Computed values

## WF6 (tungsten hexafluoride) (Pnma)
r2SCAN+rVV10 results
bulk over shear modulus: 1.51
longitudinal sound speed: 2.33 km/s
transverse sound speed: 1.38 km/s
mean sound speed: 1.53 km/s
Debye temperature: 192 K
minimum lattice thermal conductivity: 0.50 W/(m K)

## ordered W0.5Mo0.5B (I41md)
r2SCAN results
states at the Fermi level: 0.30 per eV per atom

## CuAgBaF6 (P312)
r2SCAN results
shear modulus: 14.2 GPa
Young's modulus: 39.1 GPa
Poisson ratio: 0.38
density: 4.69 g/cm³
hydrostatic bulk modulus: 51.6 GPa
universal anisotropy index: 2.0

## CoK2F6 (Fm-3m)
r2SCAN+U results
site moments (Co): 0.91 μB

## In3PdCa3Si2 (P-62m)
r2SCAN results
states at the Fermi level: 0.26 per eV per atom

## Ti2YBa3O8 (P-1)
r2SCAN+U results
electrons per atom (filled shells, Ba 5p): 5.9
band centre from the valence band top (filled shells, Ba 5p): -13.48 eV
electrons per atom (filled shells, Y 4d): 1.2
band centre from the valence band top (filled shells, Y 4d): -5.18 eV
electrons per atom (filled shells, Ti 3d): 2.1
band centre from the valence band top (filled shells, Ti 3d): -4.84 eV

## NbMnCaSrO6 (I-4m2)
r2SCAN+U results
field gradient Vzz (Sr): 1.17 ×10²¹ V/m²
field gradient's asymmetry (Sr): 0.00
quadrupole coupling size (Sr): 8.60 MHz
highest NQR line (Sr): 1.43 MHz
field gradient Vzz (Ca): 0.45 ×10²¹ V/m²
field gradient's asymmetry (Ca): 0.00

## Pd8YBaB2 (P6/mmm)
r2SCAN results
states at the Fermi level per eV per atom of its element (Ba 5d): 0.26
states at the Fermi level per eV per atom of its element (Y 4d): 0.26
states at the Fermi level per eV per atom of its element (Pd 4d): 0.14
states at the Fermi level per eV per atom of its element (B 2p): 0.22